DFT results

r²SCAN+rVV10 gives a single Cu adatom on 1.5% biaxially tensile-strained Ta(110) a closest Ta separation at the diffusion saddle point (lowest-barrier hop) of 2.51 Å, a perpendicular height at the transition state for the most favourable hop, referenced to the clean surface's highest atom of 1.97 Å, a Bader charge at the transition state for the most favourable hop of -0.43 e and an unsigned Hirshfeld spin moment of the adatom in the transition state for the easiest hop of 0.00 Bohr magnetons.